Simulation summary

r²SCAN gives rhombohedral O14RhRu3Tl4 (No. 166) an energy gain of noncollinear order over the lowest collinear state of 4.4 meV per magnetic atom, an energy gain of noncollinear order at fixed geometry of 7.3 meV per magnetic atom, a noncoplanar energy gain ΔE vs. the lowest collinear or coplanar spin arrangement of 0.0 meV per magnetic atom, a stabilization energy of the most stable spin configuration found, collinear or not, relative to the trial's own configuration of 4.4 meV per magnetic atom, an angle between moments on the nearest non-collinearly aligned neighbours of 120 deg and a net moment per magnetic atom from an unconstrained noncollinear calculation of 0.00 Bohr magnetons.
PBEsol gives orthorhombic B2GaV2 (No. 65) a calculated bandgap energy of 0.00 eV.
r²SCANh predicts that KBa15Sr7GdAs16 (P1) has a calculated minimum direct band gap of 1.50 eV, a volumetric mass density of 4.13 g/cm^3 and an energy relative to competing phases of 79 meV/atom.
r²SCAN predicts that Hf2Sn4Ta2O13 (P1) has a total magnetic moment per atom of 0.00 μB per atom.
HSE06 predicts that orthorhombic FO7SbZn5 (No. 44) has a total magnetic moment per atom of 0.00 μB per atom.
r²SCAN gives orthorhombic MoSSe (No. 51) a volumetric mass density of 5.62 g/cm^3, an energy relative to competing phases of 1 meV/atom and a cohesive energy (E_coh) of 4.57 eV atom⁻¹.
r²SCAN+U gives tetragonal CrMoO4 (No. 113) a volumetric mass density of 5.53 g/cm^3 and an energy relative to competing phases of -14 meV/atom.
HSE06 gives monoclinic AgAlGaLiS5Zn (No. 4) a calculated minimum direct band gap of 3.38 eV, a volumetric mass density of 3.52 g/cm^3 and an energy relative to competing phases of 14 meV/atom.
r²SCAN gives Pt5In3 (Cmmm) a compression modulus of 185 GPa.
vdW-DF-cx predicts that orthorhombic BiSSe (No. 36) has a volumetric mass density of 6.84 g/cm^3.
G0W0 from r²SCAN, with spin-orbit coupling where it matters, at 300 K predicts that triclinic Be8BiGe8P15 (No. 1) (start: r²SCAN, carriers: holes) has a G0W0 hole density-of-states effective mass of 0.58 m₀.
PBEsol predicts that monoclinic HgSe (No. 15) has a volumetric mass density of 8.00 g/cm^3 and an energy relative to competing phases of 27 meV/atom. Measurements on HgSe (sphalerite, F-43m) find a density of 8.25 g/cm³.
r²SCAN gives orthorhombic CN2Sr (No. 58) a total magnetic moment per atom of 0.00 μB per atom.
r²SCAN gives rhombohedral perovskite AlLaO3 an area-weighted mean surface energy from the Wulff construction of 1.55 J m-2, a largest {hkl} Wulff area fraction of 26 %, a flatness of the Wulff construction of 1, an elongation ratio of the Wulff shape of 1, an equilibrium morphology sphericity of 0.97 and an E_form (5 nm NP) of -3.486 eV atom⁻¹.
HSE06 predicts that rhombohedral Bi7O24SbSi6 (No. 146) has a total magnetic moment per atom of 0.00 μB per atom.
r²SCAN gives the (001) surface of Li4CaO (P4/nmm) (remark: on the CaO side of (001), N next to Ca, H to O) a final-state energy for NH3 dissociation onto adjacent sites (r2SCAN) of -0.15 eV.
HSE06 gives Mg12Zn2AlMoTe16 (I-42m) a calculated bandgap energy of 1.16 eV.
r²SCAN predicts that Ti3Sn8GeO16 (C222) has a total magnetic moment per atom of 0.00 μB per atom.
r²SCAN+rVV10 predicts that tetragonal CuPSeSi2Zr2 (No. 129) has an enthalpy of formation of -0.99 eV atom⁻¹.
G0W0 with spin-orbit coupling predicts that orthorhombic ordered Ga0.2Al0.8P (No. 36) has a calculated bandgap energy of 2.78 eV.
r²SCAN gives orthorhombic FeN4Ti6 (No. 63) a total magnetic moment per atom of 0.00 μB per atom.
RPA, on RPBE's structures gives orthorhombic PdPtSi2 (101) (No. 31) a hydrogen adsorption energy in the random phase approximation of -0.66 eV, a RPA adsorption energy of CO of -0.15 eV and a RPA relative adsorption energy E_ad(H) − E_ad(CO) of -0.51 eV.
r²SCAN predicts that tetragonal AlCoLa (No. 129) has a volumetric mass density of 5.57 g/cm^3, an energy relative to competing phases of 55 meV/atom and a cohesive energy (E_coh) of 4.40 eV atom⁻¹.
r²SCAN gives the (01-15) surface of Mg3Ni5Pt (R-3m) a specific surface energy of 1.81 J m-2.
r²SCAN gives tetragonal As2BaNi2 (105) (No. 139) (no spin) a specific surface energy of 0.68 J m-2.
r²SCAN gives monoclinic O6TiW2 (11-1) (No. 14) a vacuum work function of 5.13 eV.
r²SCAN gives orthorhombic Ba2MgTe3 (No. 62) a volumetric mass density of 4.97 g/cm^3, an energy relative to competing phases of 6 meV/atom and a cohesive energy (E_coh) of 3.86 eV atom⁻¹.
r²SCAN+rVV10 gives orthorhombic F6K2MgNb2O4 (100) (No. 42) a VBM depth below vacuum (semi-local functional) of 8.30 eV and an E_vac − E_CBM (semilocal DFT) of 5.79 eV.
r²SCAN predicts that tetragonal GaNb3 (621) (No. 123) has a specific surface energy of 2.31 J m-2.
r²SCAN gives InAsO3 (Pnma) a mean atomic volume of 12.5 Å3/atom.
r²SCAN predicts that rhombohedral HfSb2Sr (No. 166) has a volumetric mass density of 7.03 g/cm^3, an energy relative to competing phases of -31 meV/atom, a cohesive energy (E_coh) of 4.24 eV atom⁻¹ and a D(E_F) of 0.16 per eV per atom.
r²SCAN gives rhombohedral CaSb2U (No. 166) a shear modulus of elasticity of 27 GPa and a Young's modulus of elasticity of 68 GPa.